Computed values

corundum (alumina), native O interstitial adjacent to a substitutional Ge impurity at the Al site, charge -3, atom: Al with 7 O at 1.83 to 2.35 Å, 1.9 Å from the defect | r2SCAN ΔSCF (remark: such values missed their lab check, which had only other elements) | Al 2p core-level binding energy shift from the defect-free crystal -0.86 eV | initial-state component of the aluminum 2p XPS chemical shift, referenced to the defect-free host -0.79 eV | core-hole screening component of the aluminum 2p XPS chemical shift vs. the defect-free crystal -0.07 eV
amorphous SiO2 capped with amorphous Al2O3, Al atom (bonded to 4 O at 1.73 to 1.80 Å; 2.4 Å from the defect's centre; 0.9 Å into the amorphous Al2O3 from the interface) at interstitial H (charge +1; 0.4 Å into the amorphous Al2O3 from the interface) in a stack | PBEsol ΔSCF on HSE06 geometries (remark: atoms' shifts narrowly missed their lab check; one small model of the interface; the frozen core made Al's shifts 12% off in test molecules) | Al 2p chemical shift from the average binding energy in the bulk-like region of the amorphous Al2O3 in the absence of the defect 1.07 eV | Al 2p core-level shift in the initial-state approximation, relative to the average for atoms inside the amorphous Al2O3 in the absence of the defect 0.88 eV | final-state contribution to the Al 2p core-level shift relative to the mean line inside defect-free amorphous Al2O3 0.19 eV
Al2O3/4H-SiC(0001) stack, Al atom (bonded to 4 O at 1.77 to 1.89 Å; 3.1 Å into the amorphous Al2O3 from the interface at the Si face (0001) of 4H-SiC) in a stack | r2SCAN ΔSCF on HSE06 geometries (remark: atoms' shifts narrowly missed their lab check; one small model of the interface; the frozen core made Al's shifts 12% off in test molecules) | Al 2p BE shift (reference: mean peak position inside the amorphous Al2O3 film) -0.42 eV
o-Hf0.5Zr0.5O2(100) on a-Al2O3, Al atom (bonded to 4 O at 1.76 to 1.83 Å; 3.3 Å from the defect's centre; 3.8 Å into the amorphous Al2O3 from the interface) at interstitial H (charge +1; 1.5 Å into the amorphous Al2O3 from the interface) in a stack | PBEsol ΔSCF on HSE06 geometries (remark: atoms' shifts narrowly missed their lab check; one small model of the interface; the alloy is an ordered stand-in; the frozen core made Al's shifts 12% off in test molecules) | Al 2p chemical shift from the average binding energy in the bulk-like region of the amorphous Al2O3 in the absence of the defect 0.18 eV | Al 2p core-level shift in the initial-state approximation, relative to the average for atoms inside the amorphous Al2O3 in the absence of the defect 0.21 eV | final-state contribution to the Al 2p core-level shift relative to the mean line inside defect-free amorphous Al2O3 -0.03 eV
diamond cubic silicon (Fd-3m), Zn on a lattice site adjacent to Al on a lattice site, charge -1, atom: Al with 3 Si at 2.41 Å and 1 Zn at 2.75 Å, part of the defect | HSE06 ΔSCF on r2SCAN geometries (remark: such values missed their lab check, which had only other elements; one k-point can split like atoms by about 0.3 eV; less sure, as charge may have moved towards the hole) | Al 2p binding energy minus that of aluminum substituting for silicon in charge state -1 1.07 eV
Al2O3/SiO2 on Si(001), Al atom (bonded to 4 O at 1.74 to 1.79 Å; 4.3 Å into the amorphous Al2O3 from the SiO2/Al2O3 interface nearest the channel's upper face) in a stack | PBEsol ΔSCF on HSE06 geometries (remark: atoms' shifts narrowly missed their lab check; one small model of the interface; a final state kept from drawing electrons into an empty level; the frozen core made Al's shifts 12% off in test molecules) | Al 2p BE shift (reference: mean peak position inside the amorphous Al2O3 film) -0.07 eV | initial-state Al 2p CLS (vs. a-Al2O3 interior average) -0.08 eV | total minus initial-state Al 2p core-level shift (both relative to the mean line inside the amorphous Al2O3) 0.01 eV
amorphous Al2O3 between Pt(111) electrodes, Al atom (bonded to 4 O at 1.74 to 1.79 Å; 2.9 Å into the amorphous Al2O3 from the electrode's outer plane) in a stack | LAK ΔSCF on r2SCAN geometries (remark: atoms' shifts narrowly missed their lab check; one small model of the interface; the shift's zero is unsure by a few tenths of an eV; the frozen core made Al's shifts 12% off in test molecules) | core-level shift (CLS) of Al 2p from its mean binding energy in amorphous Al2O3 between 3 and 5.5 Å from the metal -0.39 eV
wurtzite aluminum nitride, substitutional Si impurity at the N site, charge -1, atom: Al with 3 N at 1.89 to 1.90 Å and 1 Si at 2.19 Å, 2.2 Å from the defect | r2SCAN ΔSCF (remark: such values missed their lab check, which had only other elements) | Al 2p core-level binding energy shift from the defect-free crystal -1.56 eV | initial-state component of the aluminum 2p XPS chemical shift, referenced to the defect-free host -1.16 eV | core-hole screening component of the aluminum 2p XPS chemical shift vs. the defect-free crystal -0.40 eV
1L MoS2 covered by amorphous Al2O3, Al atom (bonded to 1 F at 1.66 Å and 3 O at 1.74 to 1.81 Å; bonded to the added F; 1.9 Å into the amorphous Al2O3 from the interface) at an O dangling bond (backed by one Al) with F in place of the O (charge 0; 0.8 Å into the amorphous Al2O3 from the interface) in a stack | PBEsol ΔSCF on HSE06+D3(BJ) geometries (remark: atoms' shifts narrowly missed their lab check; one small model of the interface; the frozen core made Al's shifts 12% off in test molecules) | Al 2p chemical shift relative to the same atom in the absence of the defect 0.21 eV | contribution of initial-state effects to the aluminum 2p XPS shift compared with the same atom without the defect 0.09 eV | final-state contribution to the Al 2p core-level shift relative to the same atom without the defect 0.12 eV
amorphous InGaZn4O7 capped with amorphous Al2O3, Al atom (bonded to 4 O at 1.81 to 2.05 Å and 1 N at 1.90 Å; bonded to the added N; 2.1 Å into the amorphous Al2O3 from the interface) at an O vacancy with added NH (charge 0; at the interface) in a stack | r2SCAN ΔSCF on HSE06 geometries (remark: atoms' shifts narrowly missed their lab check; one small model of the interface; includes a wider rearrangement of the stack; atoms move off their sites; the frozen core made Al's shifts 12% off in test molecules) | Al 2p chemical shift from the average binding energy in the bulk-like region of the amorphous Al2O3 in the absence of the defect -0.44 eV
Al2O3/As-terminated In0.5Ga0.5As(001), Al atom (bonded to 3 O at 1.81 to 1.85 Å and 1 As at 2.43 Å; 1.1 Å into the amorphous Al2O3 from the interface) in a stack | r2SCAN ΔSCF on HSE06 geometries (remark: atoms' shifts narrowly missed their lab check; one small model of the interface; the alloy is an ordered stand-in; the frozen core made Al's shifts 12% off in test molecules) | Al 2p BE shift (reference: mean peak position inside the amorphous Al2O3 film) -1.23 eV
amorphous Al2O3 capped with amorphous ZrO2, Al atom (bonded to 5 O at 1.83 to 1.95 Å; 4.4 Å from the defect's centre; 1.0 Å into the amorphous Al2O3 from the interface) at interstitial H (charge +1; 2.2 Å into the amorphous Al2O3 from the interface) in a stack | HSE06 ΔSCF (remark: atoms' shifts narrowly missed their lab check; one small model of the interface; includes a wider rearrangement of the stack; the frozen core made Al's shifts 12% off in test molecules) | Al 2p chemical shift relative to the same atom in the absence of the defect 0.11 eV